Simulation summary

compound; symmetry; system; theory; remark; energy of formation [eV]
SrRh4Si3; P4/mmm; neutral Sr interstitial, 32-atom cell, from the pure elements; PET-OMat-S (machine-learned potential); -; 4.6
Ti3Pt2PdZn2Al; Amm2; neutral Pt antisite on the Zn site, 27-atom cell, from the pure elements; PET-OMat-S (machine-learned potential); -; -0.8
CaIn2TiO6; R3; neutral Ca interstitial, 40-atom cell, from the pure elements; MACE-MPA-0 (machine-learned potential); -; -0.3
Pt2Ni2GeSi; P4mm; neutral Si vacancy defect, 24-atom cell, from the pure elements; MACE-MPA-0 (machine-learned potential); -; 2.5
Hf3ZrPd2; P4mm; neutral Zr antisite on the Hf site (next to 5 Hf, 4 Pd and 4 Zr), 24-atom cell, from the pure elements; r2SCAN; -; 0.1
VRu2Ga; Fm-3m; neutral Ga-on-V antisite, 32-atom cell, from the pure elements; r²SCAN+SOC; -; 0.8
L10 CoNi; -; neutral Co antisite on the Ni site, 32-atom cell, Co-rich; PBEsol; -; 0.0
HC2N3; Cmc21; neutral N interstitial, 48-atom cell, from the pure elements; PBEsol; -; 6.9
Y2Ir3Ga; R-3m; neutral Ir antisite on the Y site, 48-atom cell, from the pure elements; r2SCAN; -; 2.9
Cd5ZnSe3Te3; P3m1; neutral Se vacancy (site 2 of 3), 36-atom cell, from the pure elements; LDA; doubtful: it includes the strain energy of another functional's geometry; 3.7
Y4AlS3; Cmmm; neutral Al vacancy, 32-atom cell, from the pure elements; SOGGA; doubtful: it includes the strain energy of another functional's geometry; 0.7
BeCdSSe; P3m1; neutral Be vacancy defect, 36-atom cell, from the pure elements; HSE06; doubtful: it includes the strain energy of another functional's geometry; 2.8
Ca3Y3AgS8; R-3m; neutral Ca vacancy defect, 30-atom cell, from the pure elements; PET-OMat-S (machine-learned potential); -; 4.0
LaHfGe3; P63/mmc; neutral Hf vacancy defect, 30-atom cell, from the pure elements; PBEsol; -; 2.4
Hf3VO8; C2/m; neutral O vacancy defect (site 1 of 3), 36-atom cell, from the pure elements; PBEsol; -; 5.1
UNi5; F-43m; neutral U antisite on the Ni site (6-fold site), 24-atom cell, Ni-rich; r²SCAN-L; doubtful: it includes the strain energy of another functional's geometry; 3.3
Sr4MgZn3; Pmm2; neutral Mg antisite on the Sr site (next to 7 Zn), 32-atom cell, from the pure elements; optPBE-vdW; doubtful: it includes the strain energy of another functional's geometry; 0.6
In2STe2; Cm; neutral S vacancy defect, 35-atom cell, from the pure elements; LDA; doubtful: it includes the strain energy of another functional's geometry; 1.4
SrCaMnO4; I4mm; neutral Mn antisite on the Sr site, 28-atom cell, from the pure elements; TM; doubtful: it includes the strain energy of another functional's geometry; 4.5
Sr2Au4Ge3As; P-4m2; neutral Au vacancy defect (site 1 of 3), 30-atom cell, from the pure elements; PBEsol; -; 1.1
YAu4Sn; P4/mmm; neutral Y vacancy defect, 24-atom cell, from the pure elements; rMS-RPBEl; doubtful: it includes the strain energy of another functional's geometry; 4.1
TaNb2MoS8; Cm; neutral Ta antisite on the Nb site (site 1 of 2), 24-atom cell, from the pure elements; vdW-DF2; doubtful: it includes the strain energy of another functional's geometry; 0.1
Zn3InAlSe6; R3; neutral Se vacancy defect (next to 1 Al, 1 In and 1 Zn), 33-atom cell, from the pure elements; PET-OMat-S+D3(BJ) (machine-learned potential); -; 2.5
Hf2TiNi4Ge4; Immm; neutral Ni-on-Ge antisite (9-fold site), 33-atom cell, from the pure elements; PBEsol; -; 1.9